Q: What does rMS-RPBEl give for WVGeSi3 (No. 99)?
A: The density of states within about 0.2 eV of the Fermi energy is 0.322 states/eV per atom.

Task: estimate the PBEsol result for Y2V2O7 (C2/m).
Answer: maximum local spin moment 0.774 μ_B

Task: estimate the PBEsol result for a neutral In vacancy (site 1 of 3) in MgLa2Zn3In4 (P-4m2) (30-atom cell, from the pure elements).
Answer: formation energy E_f 1.6 eV

Task: estimate the HSE06 result for a neutral Cu vacancy in Sc2IrCu (P4/mmm) (32-atom cell, from the pure elements) (remark: doubtful: it includes the strain energy of another functional's geometry).
Answer: formation energy E_f 0.7 eV

Task: estimate the MACE-MPA-0 (machine-learned potential) result for V4MnTi7Zr4 (No. 107) (remark: doubtful: the cell and its end members may not have kept one structure).
Answer: ΔE_mix vs. P4/mmm ZrTi2V and P4/mmm ZrMn2V 0.003 meV per atom

Q: What does PBEsol give for a neutral interstitial C atom in Pd4HfCa3 (No. 123) (supercell of 32 atoms)?
A: The density of states within about 0.4 eV of the Fermi energy is 0.481 states/eV per atom.

Task: estimate the r2SCAN result for Ag6Pt5 (No. 8).
Answer: density of states within about 0.4 eV of the Fermi energy 0.493 states/eV per atom

Q: What does HSE06 give for Zn substituting for Ga (next to 4 As) in Ga2Al4As5Sb (R3) (1 in 8)?
A: The calculated largest energy gap near the Fermi level is 1.483 eV and the calculated energy gap between occupied and unoccupied states is 0.000 eV.

Q: What does PET-OMat-S (machine-learned potential) give for a neutral H interstitial in TiNb2Cu (P4mm) (32-atom cell, from the pure elements)?
A: The formation energy E_f is -0.5 eV.

Task: estimate the HSE06 result for a neutral Ge vacancy defect in Zn2MgSrGe2 (No. 164) (supercell of 24 atoms).
Answer: density of states within about 0.4 eV of the Fermi energy 0.178 states/eV per atom

Q: What does PET-OMAD-S (machine-learned potential) give for the (11-20) Ba2H3I surface (No. 164) (thickness t = 11.1 Å)?
A: The surface formation energy is 0.4 J m⁻².

Q: What does r2SCAN give for a neutral Se vacancy defect (site 1 of 2) in BiLa4AsSe2 (No. 10) (supercell of 32 atoms)?
A: The mean outward displacement of first-shell atoms from the defect site is 0.062 Å and the maximum host-atom displacement is 0.083 Å.